First-principles data

When tetragonal silver indium sulfide (110) with a cubic calcium oxide (100) overlayer is calculated with r2SCAN+rVV10 with HSE06 band edges, the valence offset (film less substrate) is -1.15 eV and the conduction offset (film less substrate) is 2.71 eV.
We ran r2SCAN+rVV10 with HSE06 band edges on hexagonal silicon nitride (10-10) with a hexagonal boron nitride (0001) overlayer and found that its valence offset (film less substrate) is -0.604 eV and its conduction offset (film less substrate) is -0.877 eV.
When zircon-type NbBO4 (110) with an indium monoselenide (0001) [P63/mmc] overlayer is calculated with r2SCAN+rVV10 with HSE06 band edges, the valence offset (film less substrate) is 3.55 eV and the conduction offset (film less substrate) is 0.370 eV.
We ran r2SCAN+rVV10 with HSE06 band edges on cubic rubidium auride oxide (110) with an orthorhombic gadolinium aluminate (001) overlayer (remark: 4f levels left out) and found that its valence offset (film less substrate) is -1.30 eV and its conduction offset (film less substrate) is 4.56 eV.
When Cmcm Sr2Ta2O7(010) on P42/mnm MnF2(100) is calculated with r2SCAN+rVV10 with HSE06 band edges, the valence offset (film less substrate) is -1.82 eV and the conduction offset (film less substrate) is -2.28 eV.
We ran r2SCAN+rVV10 with HSE06 band edges on tetragonal Ba4As2O (001) with a kesterite Cu2ZnGeTe4 (001) overlayer and found that its valence offset (film less substrate) is -0.444 eV and its conduction offset (film less substrate) is -1.19 eV.
When P21/c SrNb2O6(010) on Pm-3m CsPbCl3(110) is calculated with r2SCAN+rVV10 with HSE06 band edges, the valence offset (film less substrate) is -2.50 eV and the conduction offset (film less substrate) is 0.460 eV.
We ran r2SCAN+rVV10 with HSE06 band edges on orthorhombic germanium selenide (100) with an orthorhombic Rb2Se3 (110) overlayer and found that its valence offset (film less substrate) is -0.334 eV and its conduction offset (film less substrate) is -0.121 eV.
We ran r2SCAN+rVV10 with HSE06 band edges on hexagonal aluminum nitride (11-20) with a trigonal silicon nitride (10-10) overlayer and found that its valence offset (film less substrate) is 0.705 eV and its conduction offset (film less substrate) is 1.20 eV.
We ran r2SCAN+rVV10 with HSE06 band edges on R-3c ZnCO3(10-14) on P4/mmm K2PtCl4(001) and found that its valence offset (film less substrate) is -3.89 eV and its conduction offset (film less substrate) is -1.12 eV.
When Fm-3m Ar(111) on P63mc GaN(0001)A, fit 2 is calculated with r2SCAN+rVV10 with HSE06 band edges, the valence offset (film less substrate) is -4.00 eV and the conduction offset (film less substrate) is 3.21 eV.
When palmierite-type barium orthovanadate (0001) with an orthorhombic osmium diphosphide (001) overlayer, coincidence cell 2 is calculated with r2SCAN+rVV10 with HSE06 band edges, the valence offset (film less substrate) is 3.26 eV and the conduction offset (film less substrate) is -0.704 eV.
We ran r2SCAN+rVV10 with HSE06 band edges on tetragonal tin monoxide (001) with an orthorhombic BaB2Se6 (001) overlayer and found that its valence offset (film less substrate) is -1.65 eV and its conduction offset (film less substrate) is 0.694 eV.
When orthorhombic calcium titanate (100) with a cubic gallium antimonide (110) overlayer is calculated with r2SCAN+rVV10 with HSE06 band edges, the valence offset (film less substrate) is 3.74 eV and the conduction offset (film less substrate) is 0.428 eV.
We ran r2SCAN+rVV10 with HSE06 band edges on I41/amd ZrSiO4(100) on P-3m1 CaZn2P2(0001) and found that its valence offset (film less substrate) is -4.55 eV and its conduction offset (film less substrate) is 0.440 eV.
We ran r2SCAN+rVV10 with HSE06 band edges on cubic indium antimonide (110) with a hexagonal beryllium oxide (11-20) overlayer and found that its valence offset (film less substrate) is -4.01 eV and its conduction offset (film less substrate) is 5.49 eV.
When orthorhombic silver thiophosphate (110) with a monoclinic vanadium pentoxide (001) overlayer is calculated with r2SCAN+rVV10 with HSE06 band edges, the valence offset (film less substrate) is -2.23 eV and the conduction offset (film less substrate) is -1.69 eV.
When Fm-3m NaBr(110) on F-43m CdSe(110), fit 3 is calculated with r2SCAN+rVV10 with HSE06 band edges, the valence offset (film less substrate) is -1.65 eV and the conduction offset (film less substrate) is 2.29 eV.
When Pnna BiTaO4(010) on Pmc21 AlInN2(010) [wurtzite (10-10)] is calculated with r2SCAN+rVV10 with HSE06 band edges, the valence offset (film less substrate) is -0.452 eV and the conduction offset (film less substrate) is 1.25 eV.
When Cm ScAl3N4(010) [wurtzite (11-20)] on Pm-3m BaSnO3(110) is calculated with r2SCAN+rVV10 with HSE06 band edges, the valence offset (film less substrate) is 1.52 eV and the conduction offset (film less substrate) is 3.97 eV.
We ran r2SCAN+rVV10 with HSE06 band edges on orthorhombic tantalum(V) nitride (001) with a tetragonal copper aluminum disulfide (110) overlayer and found that its valence offset (film less substrate) is 0.847 eV and its conduction offset (film less substrate) is 1.75 eV.
When F-43m BN(110) on I4/mmm KrF2(101) is calculated with r2SCAN+rVV10 with HSE06 band edges, the valence offset (film less substrate) is 2.00 eV and the conduction offset (film less substrate) is 3.15 eV.
We ran r2SCAN+rVV10 with HSE06 band edges on cubic strontium titanate (110) with a perovskite neodymium gallate (001) overlayer (remark: 4f levels left out) and found that its valence offset (film less substrate) is -0.249 eV and its conduction offset (film less substrate) is 2.09 eV.
We ran r2SCAN+rVV10 with HSE06 band edges on cubic gallium arsenide (110) with a h-YInO3 (11-20) overlayer and found that its valence offset (film less substrate) is -2.49 eV and its conduction offset (film less substrate) is -0.218 eV.